Formula & Space group & Method & Fermi surface complexity factor at 300 K for a hole concentration of 10²⁰ cm⁻³ & Undoped Seebeck coefficient at 300 K on which both scattering models agree [μV/K] \\
\hline
Bi2SeCl & R-3m, #166 & r²SCAN & 8.2 & 25 \\